DFT results

LAK run on Zr₃SiO₈ [I-42m], neutral Zr vacancy (4-fold site), supercell of 24 atoms finished: net spin moment of the cell = 4 μB, largest spin moment on one atom = 0.704 μB
SevenNet-0 (machine-learned potential) run on ScCr2Te4 [C2/m] finished: lowest optical phonon at the zone centre (negative if imaginary) = 60.46 cm⁻¹
hybrid DFT (HSE06) run on In₅GaAs₆ [P3m1], P at the As position (site 6 of 6), 1 of 18 replaced (remark: doubtful: it includes the strain energy of another functional's geometry) finished: substitution energy = 0.04 eV
hybrid DFT (HSE06) run on ordered In₀.₆Al₀.₄P₀.₂As₀.₈(100) slab [Imm2], thickness t = 8.3 Å finished: computed band gap = 1.70 eV
DFT (r2SCAN) run on La3PSe2 [P-3m1], neutral N interstitial, 24-atom cell finished: density of states within about 0.4 eV of the Fermi level = 0.324 states/eV per atom
DFT (PBEsol) run on zirconium monosulfide (ZrS) [P4/nmm], Lu at the Zr position, 1 of 16 replaced finished: density of states within about 0.4 eV of the Fermi level = 0.578 states/eV per atom
DFT (PBEsol) run on HfNiGe [Pnma], (010) surface, 7.7 Å film finished: density of states within about 0.2 eV of the Fermi level = 0.834 states/eV per atom
r2SCAN+rVV10 run on CaNi₄Ge₆ [I-42m] finished: density of states within about 0.4 eV of the Fermi level = 0.413 states/eV per atom
hybrid DFT (HSE06) run on MgLa₂Cu₄Si₃ [C222] finished: density of states within about 0.4 eV of the Fermi level = 0.355 states/eV per atom
DFT (r2SCAN) run on Zr₅Ir₃ [P6₃/mcm], Ru at the Ir position, 1 of 12 replaced finished: substitution energy = 1.00 eV
DFT (r2SCAN) run on SrAgIn₂(11-20) slab [R-3m], thickness t = 9.3 Å finished: surface energy = 0.70 J/m2
MACE-MPA-0 (machine-learned potential) run on CrMnFeGa [F-43m], Cd substituting for Mn, 1 in 8 finished: substitution energy = 1.90 eV